Computed values

We ran MACE-MPA-0+D3(BJ) (machine-learned potential) on AsCl<sub>3</sub> [R-3, #148] and found that its lowest optical phonon at the zone centre (negative if imaginary) is 31.57 cm⁻¹. When LaGa2 [P6/mmm] (-3.6% biaxial strain in the (11-20) plane) is calculated with PBEsol, the lowest optical phonon at the zone centre (negative if imaginary) is 58.46 cm⁻¹. When C<sub>4</sub>H<sub>6</sub>N<sub>2</sub>Te<sub>2</sub>Ge [Pmmn, #59] is calculated with r2SCAN+D3(BJ), the lowest optical phonon at the zone centre (negative if imaginary) is 11.36 cm⁻¹. We ran r2SCAN+D3(BJ) on C6H2Cl2O4 [P21/c] (at 6 GPa) and found that its lowest optical phonon at the zone centre (negative if imaginary) is 90.03 cm⁻¹. When Hg<sub>2</sub>MgTe<sub>4</sub>Zn [P-4m2, #115] is calculated with PBEsol, the lowest optical phonon at the zone centre (negative if imaginary) is 23.18 cm⁻¹. When MgMnPtRh [F-43m, #216] is calculated with PBEsol, the lowest optical phonon at the zone centre (negative if imaginary) is 148.4 cm⁻¹. When Pb3Cd2Se2Te3 [R3m] is calculated with PET-OMat-S (machine-learned potential), the lowest optical phonon at the zone centre (negative if imaginary) is 11.60 cm⁻¹. When Lu2CN2O2 [P63/mmc] is calculated with MACE-MPA-0 (machine-learned potential), the lowest optical phonon at the zone centre (negative if imaginary) is 32.00 cm⁻¹. When C<sub>48</sub>H<sub>20</sub>Cl<sub>4</sub> [P-1, #2] (at 2 GPa) is calculated with HSE06+D3(BJ) (remark: doubtful: the cell isn't fully relaxed), the lowest optical phonon at the zone centre (negative if imaginary) is 44.99 cm⁻¹. When Ni<sub>2</sub>RhW [I4/mmm, #139] is calculated with PBEsol, the lowest optical phonon at the zone centre (negative if imaginary) is 141.2 cm⁻¹. We ran BEEF-vdW on MoS<sub>2</sub>SnTe<sub>2</sub> [P-3m1, #164] and found that its lowest optical phonon at the zone centre (negative if imaginary) is -36.27 cm⁻¹, its reflectance at 589 nm is 58.39 %, its refractive index at 589 nm is 2.517, its extinction coefficient at 589 nm is 3.439, its refractive index at 193 nm is 0.957 and its extinction coefficient at 193 nm is 1.761. When Mn<sub>4</sub>RuZr<sub>5</sub> [P4/mmm, #123] is calculated with SevenNet-0 (machine-learned potential), the lowest optical phonon at the zone centre (negative if imaginary) is 33.49 cm⁻¹. We ran PET-OMat-S (machine-learned potential) on Ni3In2 [P-3m1] and found that its lowest optical phonon at the zone centre (negative if imaginary) is 101.2 cm⁻¹. When Cs8SeSTe2 [P2/m, No. 10] is calculated with PET-OMat-S (machine-learned potential), the lowest optical phonon at the zone centre (negative if imaginary) is 25.42 cm⁻¹. We ran PBEsol on CuLa<sub>3</sub>S<sub>7</sub>Ti [P6<sub>3</sub>, #173] and found that its lowest optical phonon at the zone centre (negative if imaginary) is 54.60 cm⁻¹, its mean electronic relative permittivity is 8.472 and its long-wavelength refractive index (mean over directions) is 2.911. When B<sub>2</sub>Ru<sub>3</sub>Si<sub>2</sub> [Cmmm, #65] is calculated with PBEsol, the lowest optical phonon at the zone centre (negative if imaginary) is -92.71 cm⁻¹.